Calculated properties

Within DFT-r2SCAN, Gd5Pb3 (P63/mcm) is found to have a plasma energy ħω_p of 1.65 eV, a Fermi velocity vF (rms) of 3.38 ×10⁵ m/s, a bulk resistivity × electron mean free path of 66.5 ×10⁻¹⁶ Ω m², a lowest plasma frequency ωp of 0.95 eV, a highest plasma frequency ωp in any direction of 2.53 eV and a ρ × λ (best axis) of 30.6 ×10⁻¹⁶ Ω m². CaLaCu2 (P2_1/m, monoclinic) was studied in DFT-r2SCAN, where its plasma energy ħω_p equals 2.88 eV, its Fermi velocity vF (rms) equals 3.51 ×10⁵ m/s, its bulk resistivity × electron mean free path equals 22.3 ×10⁻¹⁶ Ω m², its lowest plasma frequency ωp equals 1.99 eV, its highest plasma frequency ωp in any direction equals 3.76 eV and its ρ × λ (best axis) equals 13.6 ×10⁻¹⁶ Ω m².